{"formula": "CoAgCu₂(11-20) surface", "sg": "#160", "case": "thickness t = 5.2 Å", "xc": "PET-OMat-S (machine-learned potential)", "surface energy [J/m²]": 1.29}
{"formula": "Mn2SbVO6", "sg": "P21/c", "case": "(010) surface, 5.4 Å film", "xc": "r2SCAN", "remark": "not the ground state", "surface energy [J/m²]": 0.52}
{"formula": "ScIn₃GaN₅(11-20) surface", "sg": "#160", "case": "thickness t = 5.2 Å", "xc": "rMS-RPBEl", "remark": "doubtful: it includes the strain energy of another functional's geometry", "surface energy [J/m²]": 1.30}
{"formula": "Sr2Pt4Si3", "sg": "I-4m2", "case": "(100) surface, 6.2 Å film", "xc": "PET-OMAD-S (machine-learned potential)", "surface energy [J/m²]": 1.18}
{"formula": "SrMgAgZn(11-20) surface", "sg": "#160", "case": "thickness t = 9.3 Å", "xc": "PBEsol", "surface energy [J/m²]": 0.78}
{"formula": "AuCoO₂(11-20) surface", "sg": "#166", "case": "thickness t = 10.0 Å", "xc": "r2SCAN", "surface energy [J/m²]": 1.36}
{"formula": "Sr₄BiTe₂Br(1 0 0) surface", "sg": "#139", "case": "thickness t = 13.2 Å", "xc": "PBEsol", "surface energy [J/m²]": 0.34}
{"formula": "Fe₄PdNi₇(0 0 1) surface", "sg": "#2", "case": "thickness t = 18.4 Å", "xc": "EAM (force field)", "surface energy [J/m²]": 1.55}
{"formula": "Sc₈Te(10-10) surface", "sg": "#189", "case": "thickness t = 21.7 Å", "xc": "PBEsol", "surface energy [J/m²]": 1.40}
{"formula": "MgNiO₃(1 0 0) surface", "sg": "#62", "case": "thickness t = 7.7 Å", "xc": "AM05", "remark": "doubtful: it includes the strain energy of another functional's geometry", "surface energy [J/m²]": 1.56}
{"formula": "Ti6Bi2P", "sg": "P-62m", "case": "(10-10) surface, 6.3 Å film", "xc": "MACE-MPA-0 (machine-learned potential)", "surface energy [J/m²]": 1.10}
{"formula": "Ni₃Cu₄(0 0 1) surface", "sg": "#12", "case": "thickness t = 15.6 Å", "xc": "PET-OMat-S (machine-learned potential)", "surface energy [J/m²]": 1.96}
{"formula": "Sr₂CaMg₃(1 1 0) surface", "sg": "#123", "case": "thickness t = 8.6 Å", "xc": "r2SCAN", "surface energy [J/m²]": 0.56}
{"formula": "BaPtAl₂(0 0 1) surface", "sg": "#63", "case": "thickness t = 11.0 Å", "xc": "rev-vdW-DF2", "remark": "doubtful: it includes the strain energy of another functional's geometry", "surface energy [J/m²]": 1.09}
{"formula": "Pd₃Cu₂(1 0 1) surface", "sg": "#123", "case": "thickness t = 10.8 Å", "xc": "SevenNet-0 (machine-learned potential)", "surface energy [J/m²]": 1.52}
{"formula": "CaTl₃(3 1 1) surface", "sg": "#221", "case": "thickness t = 7.2 Å", "xc": "PET-OMat-S (machine-learned potential)", "surface energy [J/m²]": 0.45}
{"formula": "Ga₃Al₃Sb₂PAs₃(0 1 0) surface", "sg": "#8", "case": "thickness t = 18.4 Å", "xc": "PBEsol", "surface energy [J/m²]": 0.66}
{"formula": "ordered Zr₀.₅Ti₀.₅B₂(11-20) surface", "sg": "#191", "case": "thickness t = 7.7 Å", "xc": "HSE12s", "remark": "doubtful: it includes the strain energy of another functional's geometry", "surface energy [J/m²]": 4.06}
{"formula": "1T-palladium diselenide(11-20) surface", "case": "thickness t = 9.4 Å", "xc": "r2SCAN", "surface energy [J/m²]": 0.68}
{"formula": "BaScSi", "sg": "P4/nmm", "case": "(100) surface, 11.9 Å film", "xc": "r2SCAN", "surface energy [J/m²]": 0.85}
{"formula": "Ta₃W₂Ru(1 1 0) surface", "sg": "#123", "case": "thickness t = 9.0 Å", "xc": "r2SCAN+SOC", "remark": "doubtful: it includes the strain energy of another functional's geometry", "surface energy [J/m²]": 3.08}
{"formula": "RhNi₃Si₂(0 1 0) surface", "sg": "#26", "case": "thickness t = 20.7 Å", "xc": "r2SCAN", "surface energy [J/m²]": 2.25}
{"formula": "Sc₃Se₂S(0 0 1) surface", "sg": "#71", "case": "thickness t = 22.8 Å", "xc": "r2SCAN", "surface energy [J/m²]": 0.75}
{"formula": "IrCo₃Ni₂(11-20) surface", "sg": "#156", "case": "thickness t = 3.8 Å", "xc": "LDA", "remark": "doubtful: it includes the strain energy of another functional's geometry", "surface energy [J/m²]": 3.37}
{"formula": "MgPbSe₂(11-20) surface", "sg": "#160", "case": "thickness t = 12.0 Å", "xc": "LDA", "remark": "doubtful: it includes the strain energy of another functional's geometry", "surface energy [J/m²]": 0.54}
{"formula": "Cs2CdGeTe4", "sg": "I-42m", "case": "(100) surface, 18.0 Å film", "xc": "WC", "remark": "doubtful: it includes the strain energy of another functional's geometry", "surface energy [J/m²]": 0.19}
{"formula": "ZnInSn(1 1 0) surface", "sg": "#216", "case": "thickness t = 9.3 Å", "xc": "r2SCAN", "surface energy [J/m²]": 0.49}
{"formula": "Ti₂Co₇(0 0 1) surface", "sg": "#69", "case": "thickness t = 5.8 Å", "xc": "r2SCAN", "remark": "doubtful", "surface energy [J/m²]": 2.52}
{"formula": "low-temperature orthorhombic sodium cyanide(0 0 1) surface", "sg": "#59", "case": "thickness t = 4.9 Å", "xc": "PET-MAD-S 1.6 (machine-learned potential)", "surface energy [J/m²]": 0.48}
{"formula": "AgCuS", "sg": "Pnma", "case": "(100) surface, 15.9 Å film", "xc": "PBEsol", "surface energy [J/m²]": 0.69}
{"formula": "CaPdAlSi2", "sg": "I-4m2", "case": "(100) surface, 4.1 Å film", "xc": "PBEsol", "surface energy [J/m²]": 1.25}
{"formula": "Cr₂Co(0 0 1) surface", "sg": "#139", "case": "thickness t = 11.1 Å", "xc": "MACE-MPA-0 (machine-learned potential)", "surface energy [J/m²]": 2.72}